In-O bond breaking by H2O in the water-solvated In(OH)F(H2O)-OIn(OH)2(H2O) cluster model of In2O3, 3 further explicit waters, in pure water, hydrolysis
functional: ωB97M-V/C-PCM//B3LYP-D4
remark: this method missed its lab check; the change with temperature is unreliable; the metal has fewer neighbors than in many solids, so may react far more easily than its film; the metal may hold too few waters; ωB97M-V's barriers on metals are below measured ones; forms with a further bridge, which can be much lower, were left out
log10 of the Eyring rate per bond in s⁻¹ (80 °C, in pure water): 6.9
log10 of the Eyring rate per bond in s⁻¹ (160 °C, in pure water): 7.9

wet-etch step in which HF and H3O⁺ in water jointly break the Zr-O bond of the ZrO2 cluster model Zr(OH)F2-OZr(OH)3, 3 further explicit waters, etchant at 1 mol/L, its parts already together, a path on which the metal first binds the new group
functional: ωB97M-V/C-PCM//B3LYP-D4
remark: this method missed its lab check; the change with temperature is unreliable; the metal has fewer neighbors than in many solids, so may react far more easily than its film; the metal may hold too few waters; ωB97M-V's barriers on metals are below measured ones; forms with a further bridge, which can be much lower, were left out
log10 of the Eyring rate per bond in s⁻¹ (80 °C, 1 mol/L of preassociated etchant): 5.6

H3PO4 attack on SiF3-CH2SiH3 (a cluster representing SiC or SiCO) in water leading to Si–C cleavage, 3 further explicit waters, etchant at 1 mol/L, associative path
functional: ωB97M-V/C-PCM//B3LYP-D4
remark: this method missed its lab check; the change with temperature is unreliable
log10 of the Eyring rate per bond in s⁻¹ (80 °C, 1 mol/L of etchant): -11.2
log10 of the Eyring rate per bond in s⁻¹ (160 °C, 1 mol/L of etchant): -8.8

aqueous oxidation of the Si-Si bond of Si(OH)3-SiH2PH2 (a cluster model of phosphorus-doped silicon) by H2O2, 3 further explicit waters, etchant at 1 mol/L, multistep oxidation
functional: ωB97M-V/C-PCM//B3LYP-D4
remark: this method missed its lab check; the change with temperature is unreliable
log10 of the Eyring rate per bond in s⁻¹ (80 °C, 1 mol/L of etchant): -3.4

OH⁻/N(CH3)4⁺-driven aqueous cleavage of the Si-O bond in the SiO_xN_y model cluster Si(NH2)3-OSiH3, 3 further explicit waters, etchant at 1 mol/L, its parts already together, associative path
functional: r²SCAN-D4/SMD//B3LYP-D4
remark: this method missed its lab check; the change with temperature is unreliable
log10 of the Eyring rate per bond in s⁻¹ (80 °C, 1 mol/L of preassociated etchant): 3.0

the aqueous cleavage of the Si-N bond of Si(NHSiH3)2(NH2)-NHSiH3 (a cluster model of silicon nitride) by HF, 3 further explicit waters, etchant at 1 mol/L, associative path
functional: r²SCAN-D4/SMD//B3LYP-D4
remark: this method missed its lab check; probably overstates the barrier, as another protonated group would leave first; ωB97M-V's Si-N barriers are far below those from measured etch rates
log10 of the Eyring rate per bond in s⁻¹ (25 °C, 1 mol/L of etchant): 1.6

H3O⁺-mediated W–O bond hydrolysis in WO2(OH)–OWO2OH (WO3 cluster model) in aqueous solution, 3 further explicit waters, etchant at 1 mol/L, hydrolysis
functional: r²SCAN-D4/SMD//B3LYP-D4
remark: this method missed its lab check; the change with temperature is unreliable; the metal has fewer neighbors than in many solids, so may react far more easily than its film; the metal may hold too few waters; ωB97M-V's barriers on metals are below measured ones; forms with a further bridge, which can be much lower, were left out
log10 of the Eyring rate per bond in s⁻¹ (80 °C, 1 mol/L of etchant): 6.0
log10 of the Eyring rate per bond in s⁻¹ (160 °C, 1 mol/L of etchant): 6.2

aqueous-phase scission of the silicon–oxygen bond in Si(OSiH3)2F-OSiH3 (a molecular model for SiO2) by the F⁻ ion, 3 further explicit waters, etchant at 1 mol/L, associative path
functional: LC-ωPBE-D3(BJ)/SMD//B3LYP-D4
remark: this method missed its lab check; rough, as its top isn't a saddle
log10 of the Eyring rate per bond in s⁻¹ (25 °C, 1 mol/L of etchant): -1.7

aqueous oxidation of the Si-B bond of SiF3-BH3⁻ (a cluster model of boron-doped silicon) by peracetic acid, 3 further explicit waters, etchant at 1 mol/L, multistep oxidation
functional: LC-ωPBE-D3(BJ)/SMD//B3LYP-D4
remark: this method missed its lab check; the change with temperature is unreliable
log10 of the Eyring rate per bond in s⁻¹ (80 °C, 1 mol/L of etchant): -8.1

breaking of the silicon–silicon bond in SiH3-SiH3 (a molecular model of silicon) by the OH⁻ ion in water, no further explicit waters, etchant at 1 mol/L, associative path
functional: ωB97M-V/C-PCM//B3LYP-D4
remark: this method missed its lab check; the change with temperature is unreliable; the vibrations don't confirm a saddle; with so few waters the barrier may be far off
log10 of the Eyring rate per bond in s⁻¹ (80 °C, 1 mol/L of etchant): 9.4

HF-induced indium–nitrogen bond cleavage in [In(OH)3–NH2]⁻(aq) (a molecular model of InN under basic conditions), 3 further explicit waters, etchant at 1 mol/L, a path on which the metal first binds the new group
functional: ωB97M-V/C-PCM//B3LYP-D4
remark: this method missed its lab check; the metal has fewer neighbors than in many solids, so may react far more easily than its film; the metal may hold too few waters; ωB97M-V's barriers on metals are below measured ones
log10 of the Eyring rate per bond in s⁻¹ (25 °C, 1 mol/L of etchant): 6.3

the aqueous cleavage of the Si-H bond of SiH3-H by HF with H3O⁺, 3 further explicit waters, etchant at 1 mol/L, its parts already together, direct path with no adduct
functional: ωB97M-V/C-PCM//B3LYP-D4
remark: this method missed its lab check; the change with temperature is unreliable
log10 of the Eyring rate per bond in s⁻¹ (80 °C, 1 mol/L of preassociated etchant): -4.6

Si-H bond cleavage in Si(SiH3)(SnH3)(OH)-H (SiGeSn cluster model) by aqueous HF2⁻, 3 further explicit waters, etchant at 1 mol/L, associative path
functional: PBE0-D3(BJ)/SMD//B3LYP-D4
remark: this method missed its lab check; the change with temperature is unreliable
log10 of the Eyring rate per bond in s⁻¹ (80 °C, 1 mol/L of etchant): 2.0

the aqueous cleavage of the Si-Si bond of SiH(OSiH3)(SiH3)-SiH3 (a cluster model of silicon's native oxide) by HF with H3O⁺, 3 further explicit waters, etchant at 1 mol/L, its parts already together, direct path with no adduct
functional: LC-ωPBE-D3(BJ)/SMD//B3LYP-D4
remark: this method missed its lab check; the change with temperature is unreliable
log10 of the Eyring rate per bond in s⁻¹ (80 °C, 1 mol/L of preassociated etchant): -9.6

hydrated F⁻ cleaving the Si-Si bond of SiH3-SiH3, a cluster model of silicon, 1 further explicit water, etchant at 1 mol/L, associative path
functional: DLPNO-CCSD(T)/CBS//B3LYP-D4 plus ωB97M-V/SMD solvation
remark: this method missed its lab check; the change with temperature is unreliable; rough, as its top isn't a saddle; with so few waters the barrier may be far off
log10 of the Eyring rate per bond in s⁻¹ (80 °C, 1 mol/L of etchant): 4.4

the aqueous oxidation of the Si-Si bond of Si(OH)3-SiH2F (a cluster model of silicon) by HO2⁻, 3 further explicit waters, etchant at 1 mol/L, multistep oxidation
functional: LC-ωPBE-D3(BJ)/SMD//B3LYP-D4
remark: this method missed its lab check; the change with temperature is unreliable
log10 of the Eyring rate per bond in s⁻¹ (80 °C, 1 mol/L of etchant): 5.6

breaking of the Si-O bond in a cluster model of SiO2, Si(OSiH3)2(OH)-OH, on reaction with HF in the aqueous phase, 3 further explicit waters, etchant at 1 mol/L, associative path
functional: ωB97M-V/C-PCM//B3LYP-D4
remark: this method missed its lab check; the change with temperature is unreliable
log10 of the Eyring rate per bond in s⁻¹ (80 °C, 1 mol/L of etchant): 1.7

the aqueous cleavage of the Si-N bond of Si(OH)3-NHSi(OH)3 (a cluster model of silicon nitride) by H2PO4⁻, 3 further explicit waters, etchant at 1 mol/L, associative path
functional: PBE0-D3(BJ)/SMD//B3LYP-D4
remark: this method missed its lab check; the change with temperature is unreliable; ωB97M-V's Si-N barriers are far below those from measured etch rates
log10 of the Eyring rate per bond in s⁻¹ (80 °C, 1 mol/L of etchant): 3.6
log10 of the Eyring rate per bond in s⁻¹ (160 °C, 1 mol/L of etchant): 4.0

Ge–Si bond oxidation by aqueous H2O2/NH3 in the Ge(SiH3)2(OH)-SiH3 cluster model of SiGe, 3 further explicit waters, etchant at 1 mol/L, its parts already together, multistep oxidation
functional: LC-ωPBE-D3(BJ)/SMD//B3LYP-D4
remark: this method missed its lab check; the change with temperature is unreliable; ωB97M-V's barriers for Ge and SiGe are far above those from measured etch rates
log10 of the Eyring rate per bond in s⁻¹ (80 °C, 1 mol/L of preassociated etchant): -0.7

aqueous-phase germanium–silicon bond oxidation of GeH(SiH3)2-SiH3 (a model cluster for SiGe) with H2O2 as the oxidant and F⁻ present, 3 further explicit waters, etchant at 1 mol/L, its parts already together, multistep oxidation
functional: LC-ωPBE-D3(BJ)/SMD//B3LYP-D4
remark: this method missed its lab check; the change with temperature is unreliable; ωB97M-V's barriers for Ge and SiGe are far above those from measured etch rates
log10 of the Eyring rate per bond in s⁻¹ (80 °C, 1 mol/L of preassociated etchant): -8.2

the aqueous cleavage of the Si-O bond of Si(OH)F2-OSiH3 (a cluster model of SiO2) by acid hydrolysis with H3O⁺, 2 further explicit waters, etchant at 1 mol/L, associative path
functional: LC-ωPBE-D3(BJ)/SMD//B3LYP-D4
remark: this method missed its lab check; the change with temperature is unreliable; probably too high, as the hydronium must stay beside the bond
log10 of the Eyring rate per bond in s⁻¹ (80 °C, 1 mol/L of etchant): 0.2
log10 of the Eyring rate per bond in s⁻¹ (160 °C, 1 mol/L of etchant): 0.8

aqueous oxidation of the Si-H bond of Si(OSiH3)2(SiH3)-H (a cluster model of silicon's native oxide) by peracetic acid with HF, 3 further explicit waters, etchant at 1 mol/L, its parts already together, multistep oxidation
functional: PBE0-D3(BJ)/SMD//B3LYP-D4
remark: this method missed its lab check; the change with temperature is unreliable
log10 of the Eyring rate per bond in s⁻¹ (80 °C, 1 mol/L of preassociated etchant): -1.9

NH2O⁻ attack on the germanium model cluster GeH(GeH3)2-H in water with cleavage of the Ge–H bond, 3 further explicit waters, etchant at 1 mol/L, associative path
functional: ωB97M-V/C-PCM//B3LYP-D4
remark: this method missed its lab check; the change with temperature is unreliable; ωB97M-V's barriers for Ge and SiGe are far above those from measured etch rates
log10 of the Eyring rate per bond in s⁻¹ (80 °C, 1 mol/L of etchant): -5.5

Si–Si bond rupture in aqueous medium with HF as the etching species (silicon represented by the cluster SiH(SiH3)2–SiH3), 1 further explicit water, etchant at 1 mol/L, associative path
functional: DLPNO-CCSD(T)/CBS//B3LYP-D4 plus ωB97M-V/SMD solvation
remark: this method missed its lab check; the change with temperature is unreliable
log10 of the Eyring rate per bond in s⁻¹ (80 °C, 1 mol/L of etchant): -14.7

Si–Si bond cleavage by water in the Si cluster model Si(OH)3-SiH2F in the aqueous phase, 3 further explicit waters, in pure water, associative path
functional: PBE0-D3(BJ)/SMD//B3LYP-D4
remark: this method missed its lab check; the change with temperature is unreliable
log10 of the Eyring rate per bond in s⁻¹ (80 °C, in pure water): -3.0
log10 of the Eyring rate per bond in s⁻¹ (160 °C, in pure water): -1.9

hydrolytic splitting of the B(OH)2-OSi(OH)3 cluster (borosilicate glass model) at its B-O linkage by H3O⁺ in acidic aqueous solution, 2 further explicit waters, etchant at 1 mol/L, associative path
functional: ωB97M-V/C-PCM//B3LYP-D4
remark: this method missed its lab check; the change with temperature is unreliable; probably too high, as the hydronium must stay beside the bond
log10 of the Eyring rate per bond in s⁻¹ (80 °C, 1 mol/L of etchant): 1.7
log10 of the Eyring rate per bond in s⁻¹ (160 °C, 1 mol/L of etchant): 2.1

HF2⁻-mediated Ta–O bond scission in the Ta2O5 model cluster TaO(OH)2-OTaO(OH)2 in water, 2 further explicit waters, etchant at 1 mol/L, a path on which the metal first binds the new group
functional: PBE0-D3(BJ)/SMD//B3LYP-D4
remark: this method missed its lab check; the change with temperature is unreliable; the metal has fewer neighbors than in many solids, so may react far more easily than its film; the metal may hold too few waters; ωB97M-V's barriers on metals are below measured ones; forms with a further bridge, which can be much lower, were left out
log10 of the Eyring rate per bond in s⁻¹ (80 °C, 1 mol/L of etchant): 3.4

the aqueous cleavage of the Si-N bond of Si(NH2)(OH)2-NH2 (a cluster model of silicon nitride) by H2F3⁻, 3 further explicit waters, etchant at 1 mol/L, associative path
functional: DLPNO-CCSD(T)/CBS//B3LYP-D4 plus ωB97M-V/SMD solvation
remark: this method missed its lab check; the change with temperature is unreliable; ωB97M-V's Si-N barriers are far below those from measured etch rates
log10 of the Eyring rate per bond in s⁻¹ (80 °C, 1 mol/L of etchant): 7.2

aqueous Si–N bond breaking in Si(NHSiH3)2(NH2)–NH2 (model cluster for silicon nitride) by the HO2⁻ ion without breaking its O–O bond, 3 further explicit waters, etchant at 1 mol/L, associative path
functional: LC-ωPBE-D3(BJ)/SMD//B3LYP-D4
remark: this method missed its lab check; the change with temperature is unreliable; ωB97M-V's Si-N barriers are far below those from measured etch rates
log10 of the Eyring rate per bond in s⁻¹ (80 °C, 1 mol/L of etchant): 5.7

the aqueous cleavage of the Si-Si bond of SiH3-SiH3 (a cluster model of silicon) by HF2⁻, no further explicit waters, etchant at 1 mol/L, associative path
functional: ωB97M-V/C-PCM//B3LYP-D4
remark: this method missed its lab check; the change with temperature is unreliable; B3LYP-D4 and ωB97M-V disagree, so the saddle may be misplaced; with so few waters the barrier may be far off
log10 of the Eyring rate per bond in s⁻¹ (80 °C, 1 mol/L of etchant): 1.6

aqueous reaction of H3PO4 with Si(NH2)3–NH2 (a molecular model of silicon nitride) to cleave the Si–N linkage, 1 further explicit water, etchant at 1 mol/L, associative path
functional: DLPNO-CCSD(T)/CBS//B3LYP-D4 plus ωB97M-V/SMD solvation
remark: this method missed its lab check; the change with temperature is unreliable; ωB97M-V's Si-N barriers are far below those from measured etch rates
log10 of the Eyring rate per bond in s⁻¹ (80 °C, 1 mol/L of etchant): 7.1
log10 of the Eyring rate per bond in s⁻¹ (160 °C, 1 mol/L of etchant): 8.6

aqueous etch step in which H3PO4 breaks the Si-N bond of Si(NH2)2-NH in silicon nitride modeled as the ring cluster Si(NH2)2NH(SiH2NH)3, 3 further explicit waters, etchant at 1 mol/L, associative path
functional: PBE0-D3(BJ)/SMD//B3LYP-D4
remark: this method missed its lab check; the change with temperature is unreliable; ωB97M-V's Si-N barriers are far below those from measured etch rates
log10 of the Eyring rate per bond in s⁻¹ (80 °C, 1 mol/L of etchant): 7.5
log10 of the Eyring rate per bond in s⁻¹ (160 °C, 1 mol/L of etchant): 8.0